Computed values

Crystal & Space group & Case & Functional & Remark & Result \\
\hline
Co3Hf2NiSi4 & C222, #21 & - & HISS & - & DOS within ~0.2 eV of EF 0.314 states/eV per atom \\
CdFe2Ti & P4/mmm, #123 & - & LDA & doubtful & DOS within ~0.2 eV of EF 1.138 states/eV per atom; ⟨vF⟩ 1.735 10⁵ m/s; spin polarisation of the electronic states near the Fermi level -53.57 %; largest local magnetic moment (spin contribution) 1.700 μ_B \\
Al2In & P-3m1, #164 & (0001) in-plane biaxial strain of -3%, no out-of-plane cell relaxation & PBEsol & - & DOS within ~0.2 eV of EF 0.404 states/eV per atom; ⟨vF⟩ 12.94 10⁵ m/s; ΔE vs. the undeformed cell 20.26 meV/atom; mean in-plane stress σ∥ (positive = tensile) -5.773 GPa \\
PdRhTi6 & Pm-3, #200 & - & LDA & - & DOS within ~0.2 eV of EF 1.383 states/eV per atom \\
Se6SnTi2 & C2/m, #12 & - & LDA & - & DOS within ~0.2 eV of EF 0.266 states/eV per atom \\
WIr2Co & Amm2 & - & LDA & - & DOS within ~0.2 eV of EF 0.802 states/eV per atom; spin polarisation of the electronic states near the Fermi level 1.16 %; largest local magnetic moment (spin contribution) 0.142 μ_B \\
Fe2InSi & P4/mmm & on the lattice of Fe2AlSi & r2SCAN-L & - & DOS within ~0.2 eV of EF 0.765 states/eV per atom; ⟨vF⟩ 2.554 10⁵ m/s; spin polarisation of the electronic states near the Fermi level -47.94 %; largest local magnetic moment (spin contribution) 0.180 μ_B \\
AuGaSrZn2 & I4mm, #107 & - & PBEsol & - & DOS within ~0.2 eV of EF 0.480 states/eV per atom \\
CCa2IrZn & P4/mmm, #123 & at 15 GPa & MGGAC & - & DOS within ~0.2 eV of EF 0.417 states/eV per atom \\
BiCaSSe & R3m, #160 & - & HSE06 & - & DOS within ~0.2 eV of EF 0.458 states/eV per atom; ⟨vF⟩ 4.847 10⁵ m/s \\
FeNaP & P4/nmm, #129 & at 3 GPa & PBEsol & - & DOS within ~0.2 eV of EF 0.432 states/eV per atom \\
Ga2Pu & P6/mmm, #191 & - & PBEsol & doubtful: the average over energy may be far from the value at the Fermi level itself, and can even change the other way & DOS within ~0.2 eV of EF 2.034 states/eV per atom \\
CoNi2Si2 & I4/mmm, #139 & using the WNi2Si2 cell parameters & r2SCAN & - & DOS within ~0.2 eV of EF 0.424 states/eV per atom; spin polarisation of the electronic states near the Fermi level -9.28 %; largest local magnetic moment (spin contribution) 1.943 μ_B \\
GeNScTi & P-3m1, #164 & - & r2SCAN & - & DOS within ~0.2 eV of EF 0.519 states/eV per atom; Hill-averaged shear modulus GH 84.66 GPa; VRH-averaged elastic modulus E 212.6 GPa; C11 226.4 GPa; C12 77.17 GPa; C13 109.2 GPa \\
GeMnTe4 & C2/m, #12 & - & HSE06 & - & DOS within ~0.2 eV of EF 0.452 states/eV per atom; spin polarisation of the electronic states near the Fermi level 28.23 %; largest local magnetic moment (spin contribution) 3.979 μ_B \\
Ti3IrPd2Ge2Si & Amm2 & - & WC & - & DOS within ~0.2 eV of EF 0.756 states/eV per atom \\